SevenNet-l3i5 (machine-learned potential) predicts that Al1 In1 La4 Rh4 (space group C2/m) has a Voigt–Reuss–Hill shear modulus of 11.08 GPa, a Young's modulus (Voigt–Reuss–Hill average) of 31.79 GPa, a polycrystalline Poisson's ratio ν (Hill average) of 0.434, a longitudinal sound velocity vl (polycrystalline) of 3.466 km s⁻¹, a transverse sound velocity vt of the polycrystalline aggregate of 1.181 km s⁻¹ and a Debye temperature (elastic) of 140.2 K.
GGA-PBEsol predicts that Hg2 Mg1 Te3 (space group Cc) has a formation energy per atom of -0.36 eV per atom.
Stillinger-Weber (force field) gives ordered CdS0.25Te0.75 (space group P3m1) an elastic stiffness coefficient c44 of 21.18 GPa, a polycrystalline Poisson's ratio ν (Hill average) of 0.287, a longitudinal sound velocity vl (polycrystalline) of 3.688 km s⁻¹, a transverse sound velocity vt of the polycrystalline aggregate of 2.015 km s⁻¹ and a Debye temperature (elastic) of 211.8 K.
OFR2 gives YInCO (space group P63mc) a calculated lowest direct bandgap of 1.145 eV.